First-principles data

Q: What does DD-PBE0 on HSE06 geometries give for the O_N–Fe_Ga center in hexagonal GaN (charge +1, spin 5/2, about Cs symmetry, nucleus: Ga with 4 N at 1.94 to 1.96 Å, 3.18 Å from the atom with the most spin, mean of 2 alike)?
A: The ⁶⁹Ga nuclear quadrupole coupling eQV_zz/h is 6.64 MHz and the Voronoi spin population of the atom is 0.011 electrons.